According to LAK on r2SCAN geometries, an O atom (bonded to 2 Ga and 1 Zn; 3.27 Å from the defect) at an O vacancy (charge +2; the missing O was bonded to 1 Ga and 2 Zn; nearest metals Ga at 1.8 Å, Zn at 2.1 Å, Zn at 2.2 Å, Ga at 3.2 Å and Zn at 3.5 Å) in amorphous Ga-Zn oxide (Ga:Zn = 1:1) (remark: such values missed their lab check; a learned potential made the glass; the sign means little, as η is near 1) has a ¹⁷O quadrupole coupling constant (C_Q) of -4.64 MHz.

At the rev-vdW-DF2 level, the elementary step CH2CHCH* + * → CHCHCH* + H* on Cu(111) shows a carbon-hydrogen distance in the activated complex (bond being broken) of 1.83 Å, an absolute value of the transition-state imaginary frequency, frozen slab of 973 1/cm, a q_ads(TS), net Bader charge of -0.78 e and a ΔE_ZPE‡ for the forward reaction of -0.16 eV.

According to scalar-relativistic PBE0, a free pair of neutral potassium and iron atoms (lowest-energy electronic solution found, vs. two non-interacting atoms) (remark: not checked against measurements) has a V(r = 0.2 Å) of 9365.2 eV, a V(r = 0.25 Å) of 5845.0 eV, a V(r = 0.3 Å) of 3795.0 eV, a V(r = 0.35 Å) of 2540.9 eV, a V(r = 0.4 Å) of 1766.1 eV and a V(r = 0.45 Å) of 1274.9 eV.

According to optB88-vdW//rev-vdW-DF2, the reaction Mo(N(CH3)2)* + O* → Mo(CH3NCH2)* + OH* on Mo(321) (remark: this method puts whole depositions too far uphill) has a reaction energy at infinite separation of the adsorbed species of 0.10 eV.

At the PBE0-D3(BJ)/SMD//B3LYP-D4 level, the aqueous reaction Si(NH2)3(N(CH3)(SiH3)) + H3PO4 → SiH3(NHCH3) + Si(NH2)3(OP(O)(OH)2) (undissociated molecules at 1 mol/L in pure water, no explicit solvent) (remark: checked against only a few measurements) shows a ΔG of reaction (25 °C) of -86.2 kJ mol⁻¹.

At the r2SCAN+rVV10 level, fluorinated α-Al2O3(0001), with 15.3 bridging F per nm², after adsorbing 4.4 HF per nm² (1.37 nm² cell) (remark: a rebuilt layer, which a real surface needn't reach) shows a ⟨q_Bader⟩, added F, CN_H = 1 of -0.75 e and an average F–H bond length of added F bonded to 1 H of 0.978 Å.

At the ωB97M-V//PBE0-D3(BJ) level, the gas-phase reaction SiHBr3 → SiBr3 + H shows a bond strength as the dissociation enthalpy at T = 298 K of 371.3 kJ mol⁻¹, a reaction Gibbs free energy at 298 K and 1 bar of 335 kJ mol⁻¹, a reaction Gibbs free energy at 500 K and 1 bar of 311 kJ mol⁻¹ and a reaction Gibbs free energy at 700 K and 1 bar of 285 kJ mol⁻¹.

According to HSE06 on r2SCAN geometries, a Ga atom (neighbours O at 1.78, 1.95 and 1.97 Å; nearest metal Ga at 2.92 Å; 4.09 Å from the defect) with the most spin in its sphere at an O vacancy (charge +1; the missing O was bonded to 1 In and 2 Ga; nearest metals Ga at 1.7 Å, In at 1.9 Å, Ga at 2.3 Å, In at 2.7 Å and Ga at 3.5 Å) in amorphous indium gallium oxide with an atomic In:Ga ratio of 1:2 (remark: not checked against measurements; a learned potential made the glass; this method's Ga and In couplings were 30 to 70% too small in two measured radicals; the isotropic part lacks core polarization; this form is never the stable one in HSE06) has an a_iso for ⁶⁹Ga of 2727 MHz, a principal ⁶⁹Ga hyperfine coupling constant of smallest magnitude of 2658 MHz, a ⁶⁹Ga hyperfine principal value (intermediate in magnitude) of 2662 MHz and a ⁶⁹Ga hyperfine coupling A_zz (largest-magnitude principal value) of 2862 MHz.

At the RPBE level, the (41-54) twin boundary in ruthenium with the hexagonal close-packed structure (remark: the same calculation in r2SCAN missed its lab check) shows a GBE (grain boundary energy) of 1.978 J/m^2.

At the r2SCAN+rVV10 level, a 3-atom Co cluster on bare ZrN(100) (lowest flat-lying form) (remark: its magnetic state differs between methods) shows a shortest Co-Co distance in the cluster of 2.37 Å, a d_min(N_surf) of 1.89 Å, a q_B(cluster) of -0.67 e, a cluster net spin magnetic moment from Hirshfeld analysis of 5.4 μ_B and an adhesion energy relative to the free cluster frozen in its supported geometry (positive = bound) of 6.57 eV.

According to r2SCAN-D4//PBE0-D3(BJ), the gas-phase reaction SnF4(NH3) → SnF4 + NH3 (remark: not checked against measurements) has a bond strength as the dissociation enthalpy at T = 298 K of 120.3 kJ mol⁻¹.

According to r2SCAN-D4//PBE0-D3(BJ), the gas-phase reaction Sb(SiH3)3 → Sb(SiH3)2 + SiH3 has a bond strength as the dissociation enthalpy at T = 298 K of 233.8 kJ mol⁻¹.

At the HISS level, the O-site N dopant in amorphous InGaZnO (In/Ga/Zn = 2/3/1) (on the O site with neighbors Ga (1.88 Å), Ga (2.02 Å), Zn (2.12 Å) and In (2.22 Å) in the pristine host) (remark: a learned potential made the glass; not checked against measurements, and a related check on crystals missed; one site in one model) shows an incorporation energy of ½N2 into the O vacancy (initial charge 0, final charge -1, Fermi energy at the CBM, negative if exothermic) of -1.12 eV and an incorporation energy of ½N2 into the O vacancy (initial charge +2, final charge -1, Fermi energy at the CBM, negative if exothermic) of -1.14 eV.

At the collision theory for hard spheres 5 Å across level, the homogeneous gas reaction VOCl3 + SiH3 → VOCl2 + SiH3Cl (abstraction route) (remark: not checked against measurements; no saddle was found, and the real rate may be far lower; one step's saddle wasn't found in DFT) shows a log10 rate constant (upper bound, cm3 molecule-1 s-1, 100 °C, high-P limit) of -9.4, a log10 rate constant (upper bound, cm3 molecule-1 s-1, 200 °C, high-P limit) of -9.3, a log10 rate constant (upper bound, cm3 molecule-1 s-1, 300 °C, high-P limit) of -9.3 and a log10 rate constant (upper bound, cm3 molecule-1 s-1, 400 °C, high-P limit) of -9.2.

At the r²SCAN level, HfO2 (No. 14) (baddeleyite-type, a < b < c setting, β = 100°, relaxed (pure) shear on the (110)[001] slip system) (remark: on a k-mesh that may miss the band edges; past the peak, where the crystal may have given way) shows a computed band gap at 14% shear strain of 5.40 eV.

According to rev-vdW-DF2//r2SCAN+rVV10, the reaction O-H* + Ru(tmm)(CO)3 → O-Ru(CO)3(tmm·H)* (Ru(tmm)(CO)3 = tricarbonyl(trimethylenemethane)ruthenium) at a full inhibitor layer of (dimethylamino)trimethylsilane (bound by SiMe3(NMe2) + H* → SiC3H9* + C2H7N; 2.5 per nm²), less one molecule per cell, on native-oxide model for ruthenium consisting of a disordered RuO2 layer on Ru(0001) with 3.8 OH per square nanometre (in-plane cell area 1.57 nm²) (remark: not checked against measurements; its electronic state is in doubt; one patch of a glass that a learned potential made; other bonds change too) has a ΔE_TS (vs. separated reactants) of 0.90 eV, an E_TS − E_IS, with the adsorbed state as initial state (IS) of 1.09 eV, a transition-state energy difference between the inhibited and uninhibited surfaces (inhibited − uninhibited, each at its best site) of 0.80 eV and a reaction energy from the separated reactants to the adsorbed products of 0.18 eV.

At the r2SCAN+rVV10//rev-vdW-DF2 level, the reaction Rh(C2H4)2(acac)* → Rh(C2H4)2* + acac* on Rh(211) precovered with 11.2 B per nm² (1.78 nm² cell, acac: acetylacetonate) (remark: the same calculation in rev-vdW-DF2 missed its lab check on clean surfaces' barriers; DFT didn't follow the whole path; the slab's lower magnetic state isn't used; it binds differently on the clean surface) shows a TS energy shift, covered minus clean surface, gas-referenced of 0.19 eV.

According to rev-vdW-DF2 on r2SCAN+rVV10 geometries, one Nb atom on free-standing monolayer 1H-WS2 with one S vacancy in the upper face (remark: not checked against measurements; from below, a trap on the path costs more to leave) has a ΔE‡ for downward passage through the sheet, relative to the landing site on the upper face of 4.34 eV and a through-sheet diffusion barrier from below, starting at the landing site of 1.38 eV.

According to rev-vdW-DF2, an ordered monolayer of the phosphonic acid C12H11O3P (R-PO(OH)2 → RPO3H* + ½ H2, R = biphenyl-4-yl) on bare (100) surface of TiN (molecular coverage 4.48 nm⁻², 2 per periodic cell) (remark: this kind of calculation missed its lab check; such changes were mostly too negative) has a ΔWF upon coating of -0.02 eV.

According to HSE06 ΔSCF, an In atom (bonded to 4 As at 2.61 to 2.63 Å; 9.3 Å into the In0.5Ga0.5As from the interface) in a stack of Al2O3/cation-terminated In0.5Ga0.5As(001) (remark: atoms' shifts narrowly missed their lab check; one small model of the interface; the alloy is an ordered stand-in) has an In 3d BE shift (reference: mean peak position inside the In0.5Ga0.5As) of -0.01 eV.

At the ωB97M-V//ωB97X-D3(BJ) level, the gas-phase fragmentation [Ti(NH3)]⁺ → Ti⁺ + NH3 (remark: not checked against measurements; unsure, as CCSD(T) disagrees) shows a dissociation energy D_0 of 1.95 eV.

At the scalar-relativistic r2SCAN level, a free pair of neutral neon and cadmium atoms (most stable electronic state found) shows an ε_HOMO(R = 1.8 Å) of -4.91 eV, an ε_HOMO(R = 2 Å) of -5.16 eV, an ε_HOMO(R = 2.2 Å) of -5.35 eV, an ε_HOMO(R = 2.4 Å) of -5.50 eV, an ε_HOMO(R = 2.6 Å) of -5.61 eV and an ε_HOMO(R = 2.8 Å) of -5.69 eV.

At the r2SCAN on r2SCAN+rVV10 geometries level, a surface In atom (bonded to 3 O; 0.9 Å below the adsorbate-free surface's top heavy atom) beside reacted AlMe2Cl (split into CH3AlCl (on O) and CH3 (on O)) on clean a-InGaZnO4 slab (areal coverage of 0.86 per square nanometer) (remark: one small patch, and a learned potential made the glass; other products may be lower) shows a Q_Bader of In (ground state) of 1.26 e and a Bader charge of In with the core hole (hole charge included) of 1.58 e.

According to HSE06, Cl at a substitutional site in Si (charge +2, spin 1/2, about C2v symmetry, nucleus: Cl with 2 Si at 2.39 to 2.47 Å, part of the defect, 2.97 Å from the atom with the most spin) (remark: the isotropic part lacks core polarization; in a test radical the isotropic part was over 25% off the all-electron value) has a ³⁵Cl A-tensor eigenvalue with the smallest absolute value of 252 MHz, a chlorine-35 hyperfine interaction principal value of second-largest magnitude of 254 MHz and a ³⁵Cl HFC tensor principal component (largest in magnitude) of 254 MHz.